Calculated properties

compound, space group, method, surface energy γ [J m-2]
PtSbAs (201), #198, r2SCAN+rVV10, 1.56